- YRuGe2 [P21/m]: r2SCAN meta-GGA mean interband ε2 from 800 to 2500 nm 25
- AgMg4Pd5 [P4/mmm]: r2SCAN meta-GGA mean interband ε2 from 800 to 2500 nm 20
- InRh4Ti3 [R-3m]: r2SCAN meta-GGA mean interband ε2 from 800 to 2500 nm 31
- Au3Pd4Pt [I4/mmm]: r2SCAN meta-GGA mean interband ε2 from 800 to 2500 nm 42